Calculated properties

amorphous SiO2 with 4.1 OH per nm², reaction [C4H11O2Si]* + Mo(CO)6 → [C4H11O2Si]Mo(CO)5* + CO at a full inhibitor layer of butyltrihydroxysilane (bound by Si(nBu)(OH)3 + H* → SiC4H11O2* + H2O; 2.8 per nm²), 1.45 nm² cell, gas at 10 Pa by transition-state theory on HSE06-D3(BJ)//r2SCAN+rVV10 (remark: not checked against measurements; an unconfirmed saddle; one patch of a glass that a learned potential made; the separated products may be too high; the slab has a lower form; with estimated vibrations) → log10 of the site-normalized net reaction rate in s⁻¹ at 150 °C, with competing channels neglected -10.1, log10 of the site-normalized net reaction rate in s⁻¹ at 250 °C, with competing channels neglected -8.2, log10 of the site-normalized net reaction rate in s⁻¹ at 350 °C, with competing channels neglected -6.9
gas-phase dissociation SiH2(OSiMe3) → SiH2 + OSiMe3 by B2GP-PLYP-D3(BJ)//ωB97X-D3(BJ) (remark: not checked against measurements) → bond dissociation energy at 0 K 4.65 eV
the first intermediate in the aqueous cleavage of the Si-O bond of Si(OSiH3)2(OH)-OSiH3 (a cluster model of SiO2) by water, 3 further explicit waters, in pure water, associative path; at this point: adduct by B3LYP-D4/C-PCM → Si-O bond distance (bond to the leaving group) 1.658 angstrom
gas-phase DEA reaction NiClBr + e⁻ → NiBr + Cl⁻ by CCSD(T)//ωB97X-D3(BJ) (remark: not checked against measurements) → thermodynamic threshold (T = 0 K) 0.24 eV
(001) SnF₄, reaction Sn* + 4 F* + 4 Sn(acac)2(g) → Sn vacancy + Sn(acac)4(g) + 4 SnF(acac)(g) at a top Sn atom (originally bonded to 6 F), 1.65 nm² supercell by rev-vdW-DF2//r2SCAN+rVV10 (remark: r2SCAN+rVV10 missed its lab check on which materials etch) → energy change of the overall reaction per etched atom 2.82 eV
NiAs-type PV (P6₃/mmc) by rev-vdW-DF2 → maximum phonon frequency without non-analytical term correction (NAC) 426 cm-1, phonon zero-point energy 0.054 eV atom⁻¹, S_vib at 298 K per mole of formula units 39.5 J/(mol K)
the reaction COOH* → CO2* + H* on Mo(321) by harmonic transition-state theory on RPBE//rev-vdW-DF2 → log10(kf/s⁻¹) at 200 °C 5.7, log10(kf/s⁻¹) at 300 °C 6.9, log10(kf/s⁻¹) at 400 °C 7.7, log10 of the reverse reaction rate per site in s⁻¹ at unit coverages and 300 °C -2.4
rutile cell of 12 TiO₂ formula units with 2 Ti replaced with Y and 1 O atom removed, lowest arrangement found, stress-free, space group Pm, the ideal rutile cell's axes a ≤ b, single domain at 0 K and fixed strain by PBEsol (remark: the same calculation in r2SCAN+rVV10 missed its lab check; the rutile cell can't hold a distortion that may lower it; functionals disagree on whether it's polar; the soft mode is very sensitive to the pseudopotentials; the cell is polar, so this may be a frozen ferroelectric's response; its symmetry isn't settled; undoped rutile TiO2 comes out much too soft) → secant permittivity along b between ±1 MV/cm 63.1, induced polarization along b at 1 MV/cm (stiffer sense) 5.36 μC/cm2, energy storage density at 1 MV/cm along b, in the stiffer direction 1.74 J/cm³, induced polarization ΔP at E = 1 MV/cm in the more polarizable sense of b 5.64 μC/cm2, dielectric energy density at 1 MV/cm applied in the more easily polarised sense of the b axis 1.84 J/cm³